First-principles data

| crystal | space group | theory | remark | density of states within about 0.2 eV of the Fermi level [states/eV per atom] |
|---|---|---|---|---|
| Au2AgIn2 | P3m1 | LDA | doubtful | 0.330 |